First-principles data

Crystal & Symmetry & Theory & Volume [Å³ per atom] \\
\hline
GaZnPS & R3m & r2SCAN & 20.0 \\